Computed values

CoIr [P-6m2], (0001) surface plane by RPBE -> adsorption energy of H by RPBE -0.532 eV